First-principles data

| Compound | Space group | System | Functional | Remark | Result |
|---|---|---|---|---|---|
| Hf$_{2}$MoCr$_{3}$ | #166 | - | r²SCAN+rVV10 | - | net magnetic moment μ 0.00 μ_B/atom |
| Ca$_{3}$MgSe$_{4}$ | #123 | - | DFT-r2SCAN | - | mass per unit volume 3.85 g/cm^3; energy above the convex hull of competing phases 37 meV/atom; energy of cohesion 4.33 eV/atom |
| MgBe2Se3 | Cc | - | DFT-HSE06 | - | calculated smallest direct band-gap energy E$_{g}$,dir 3.85 eV |
| Lu$_{2}$O$_{2}$(CN$_{2}$) | #164 | temperature: 1600 | PET-MAD | - | CTE anisotropy Δα (max − min over a, b and c) between 300 K and 1600 K, from MD using a universal MLIP 2.5 10⁻⁶/K |
| ScTiN$_{2}$ | #12 | (31$\bar{1}$) slab | DFT-r2SCAN | - | surface energy σ 1.39 J/m2 |
| Rb$_{2}$PbCl$_{6}$ | #225 | - | DFT-HSE06 | - | calculated smallest direct band-gap energy E$_{g}$,dir 2.39 eV |
| AsPO$_{5}$ | #92 | - | DFT-r2SCAN | - | bulk modulus 133 GPa |
| ScNbSi | #129 | - | DFT-r2SCAN | the magnetic order is undecided | net magnetic moment μ 0.20 μ_B/atom |